DFT results

W2Al3 in P4/m by LDA -> density of states within about 0.2 eV of the Fermi level 0.608 states/eV per atom
defect chalcopyrite manganese thiogallate, -1.5% biaxial strain parallel to (001) by HSE06 -> lowest optical phonon at the zone centre (negative if imaginary) 104.2 cm⁻¹
TiVZn4 in P4/mmm by MACE-MPA-0 (machine-learned potential) -> volume 14 Å³/atom
InSi2 in R-3m by PBEsol -> energy of formation 0.2 eV/atom
AsP3 in R3 by r2SCAN -> mean electronic relative permittivity 14.13, long-wavelength refractive index (mean over directions) 3.759
CGe₇Si₂Sn₂ in P1, #1 by PBEsol (remark: doubtful: the cell and its end members may not have kept one structure) -> energy of mixing from SnGe4Si and SnC4Si in the Cm structure 68.60 meV/atom
rock-salt scandium monoselenide, -0.75% biaxial strain parallel to (110) by PBEsol -> density of states within about 0.2 eV of the Fermi level 0.583 states/eV per atom, mean Fermi velocity 6.725 10⁵ m/s, energy relative to the unstrained cell 1.136 meV/atom, mean in-plane stress, positive in tension -1.260 GPa
AgCaMgY in F-43m, #216, +1.2% [110] uniaxial strain by r2SCAN -> lowest optical phonon at the zone centre (negative if imaginary) 66.28 cm⁻¹
O₃SSi₂ in C2, #5 by r2SCAN -> volume 17 Å³/atom
Br₆K₂LaRb in R3, #146, +0.5% biaxial strain parallel to (0001) by N12 -> volume 42 Å³/atom
NaZn2GaO4 in I-42m, +1% biaxial strain in the (110) plane by r2SCAN -> energy relative to the unstrained cell 1.182 meV/atom, mean in-plane stress, positive in tension 1.566 GPa
TaNbCo4B4 in Cmmm by r2SCAN+rVV10 -> density of states within about 0.4 eV of the Fermi level 0.523 states/eV per atom